According to RPA@r2SCAN, orthorhombic Ni4Pd2InSn (Amm2) has an energy of mixing ΔE_mix (reference states: Ni6InSn and Pd6InSn, both in space group P-6m2) of 18.51 meV per atom. At the OFR2 level, monoclinic Ni3Pd3InSn (Pm) (remark: doubtful: it includes the strain energy of another functional's geometry) shows an energy of mixing ΔE_mix (reference states: Ni6InSn and Pd6InSn, both in space group P-6m2) of 45.03 meV per atom.